r²SCAN predicts that the (111) surface plane of CsCl-type LuCd [No. 221] (half a plane of Cd termination above Lu) has a WF of 3.46 eV.
HSE gives the (100) surface plane of ZnIr2S4 [No. 227] (half a plane of Zn termination above 2 S, from the bulk band edges) an electron affinity of 3.66 eV.